Simulation summary

| crystal | space group | method | cell volume per atom [Å3/atom] |
|---|---|---|---|
| TiAu2Zn | Fm-3m | GGA-PBEsol | 15.9 |
| Na$_{2}$ScO$_{6}$Cl | R$\bar{3}$ | sX-LDA | 9.4 |